Calculated properties

| Formula | System | Method | Remark | Lower bound of log10 of the TiSi2(001)-to-HfO2 uptake-rate ratio at 400 °C | Lower bound of log10 of the TiSi2(001)-to-HfO2 uptake-rate ratio at 550 °C | Upper limit of lg(R_TiSi2(001)/R_HfO2) at T = 400 °C | Upper limit of lg(R_TiSi2(001)/R_HfO2) at T = 550 °C |
|---|---|---|---|---|---|---|---|
| bare C54-TiSi2(001) versus amorphous HfO2 with 6.7 OH per nm² | initial uptake of MoO2Cl2 after the inhibitor pyridine (100 Pa; a full layer wherever it stays), precursor at 10 Pa | transition-state theory on r²SCAN+rVV10 (no better than guessing on published processes) | this method missed its lab check on sticking probabilities; first steps on ideal surfaces, not a film's selectivity; one patch of a glass that a learned potential made; the limits are for a further step that takes 1 s or no time; the slab has a lower form; this approach missed its lab check on selectivity; uptake on TiSi2(001) is rough | -1.7 | -4.7 | 0.0 | 0.0 |